Computed values

With RPBE on rescaled r²SCAN geometries, we obtain for an isolated [2-1-10] wire in vacuum, 0.83 nm in diameter, of MoP (space group P-6m2) (12-atom Mo6P6 repeat unit) (remark: functionals differ widely on its moments) an electronic density of states at the Fermi energy, N(E_F) of 0.718 states/(eV atom). With RPBE on rescaled rev-vdW-DF2 geometries, we obtain for outward diffusion of H at the Ru(10-10) surface (1.4 H atoms/nm², from its most stable site up to 2.15 Å deep to that on the surface) an overall activation energy (no ZPE) of 0.13 eV. Calculations on wurtzite AlN with Zn on 4.17% of the cation sites and V on 2.08% of the cation sites (stress-free, one quasi-random Al45Zn2VN48 cell, uniform polarization reversal through the layered hexagonal structure) with r²SCAN+rVV10 (remark: this method missed its lab check; real films switch at far lower fields) yield an ideal coercive field from the steepest point of the switching energy profile, forward of 29.6 MV/cm and an intrinsic E_c from the steepest slope of the path (backward) of 29.5 MV/cm. With harmonic transition-state theory on RPBE//rev-vdW-DF2, we obtain for Rh(CH2CHCH2)3* + O* → Rh(CH2CHCH2)2(CH2CHCH)* + OH* over Rh(111) at an O precoverage of 10.2 per nm² (1.57 nm² surface supercell) (remark: may be too fast, as any rise to the separated fragments isn't counted) a log10 k_fwd (s⁻¹ per site, unit coverages) at 200 °C of -3.8, a log10 k_fwd (s⁻¹ per site, unit coverages) at 300 °C of -0.9 and a log10 k_fwd (s⁻¹ per site, unit coverages) at 400 °C of 1.2. Calculations on the sublimation 1/2 Ga2(C7H17N2O)2(Me)4(s) → GaC9H23N2O(g) (C7H17N2O has SMILES CN(C)CC([O-])CN(C)C) (molecular crystal, space group P-1, 1 formula unit per primitive cell, hypothetical packing copied from the In analogue, an ordered model of a disordered crystal) with PBE0-D4//rev-vdW-DF2 (remark: the same calculation in rev-vdW-DF2 missed its lab check on differences between like compounds) yield an electronic sublimation energy (no vibrational corrections) of 108.2 kJ/mol and a sublimation enthalpy at 298 K from the static energy with a −2RT correction of 103.2 kJ/mol. With r²SCAN+rVV10//rev-vdW-DF2, we obtain for the reaction Ti(cyclo[CCHCHCHCH])(N(CH3)2)3* → Ti(N(CH3)2)3* + cyclo[CCHCHCHCH]* on Si-terminated TiSi(210) (axes b < c < a) (remark: this method puts whole depositions too far uphill) a reaction energy with each species adsorbed separately of -0.56 eV. Calculations on a Sr-on-C substitution (Sr_{C}) in zinc-blende SiC (net charge +4 e) with r2SCAN (remark: rough, as an atom is too loosely held to be harmonic) yield a direction-independent on-site spring constant k of strontium of 6.9 eV/Å². With r²SCAN-D4/SMD//B3LYP-D4, we obtain for the reaction of H3O⁺(aq) with the SiCN model cluster Si(NH2)3-CH2SiH3 that hydrolyzes the Si–C bond (associative pathway, 3 additional explicit waters, etchant concentration 1 mol/L) (remark: this method missed its lab check) a free energy of the pre-reaction complex with respect to the isolated reactants at 25 °C of -30.7 kJ/mol, a free energy of activation from the separated reactants to the first transition state at 25 °C (Si–O bond formation with 2 hydrogen transfers) of 14.9 kJ/mol, a Gibbs free energy of the first intermediate (adduct) relative to the separated reactants at 25 °C of -89.9 kJ/mol, a free energy of the second transition state (Si-O bond formation with 2 hydrogen transfers) with respect to the isolated reactants at 25 °C of -19.2 kJ/mol, a G(INT2, adduct) − G(separated reactants) at 25 °C of -92.4 kJ/mol and a Gibbs energy of the third transition state relative to the separated reactants (Si-C breaks and H transfer, 25 °C) of 34.4 kJ/mol.